{"formula": "Sr3Pt2Ga4", "sg": "C2/m", "xc": "r2SCAN", "absorption of a small sphere in water (400 to 700 nm) [μm²/μm³]": 22, "absorption of a small sphere in water (700 to 1350 nm) [μm²/μm³]": 6.3}